[r²SCAN+U] Yb₂CuWO₆ (ytterbium copper tungsten oxide) (C2/m, #12): enthalpy of formation = -2.57 eV atom⁻¹
[DFT-HSE06] CuK₂Cs₄Si₂O₈ (P4₂/mnm, #136): largest unsigned sphere-projected magnetic moment among copper sites = 0.68 Bohr magnetons